When the etch step (*Ge)2(*GeH)SiF + HF(g) + H2O(g) → (*Ge)2SiF2 + *GeH2 + H2O(g) (HF breaking the Si-Ge dimer bond, with H2O as the proton's relay; Ge in place of three of the site's Si neighbours) on H-terminated Si(100)-(2×1), one H per dimer atom (in-plane supercell area: 1.18 nm2) is calculated with RPBE//r2SCAN+rVV10 (remark: r2SCAN+rVV10 missed its lab check on barriers; a higher saddle may lie on the way; a lower path may exist; the saddle covers only a later part of the step; the saddle covers only part of the step), the barrier for the reverse step, starting from the adsorbed products is 1.74 eV. We ran RPBE//r2SCAN+rVV10 on the reaction O-SiMe3* + SiH2Cl2 → O-SiH2Cl* + SiMe3Cl (inhibitor's displacement; following O-H* + SiMe3(NMe2) → O-SiMe3* + HNMe2; the grafted Si is bonded to one O of the surface) on α-cristobalite SiO2(101) with 4.9 single silanols per nm² (1.63 nm² cell) (remark: not checked against measurements; other bonds change too) and found that its ΔE‡_rev (adsorbed products) is 2.64 eV.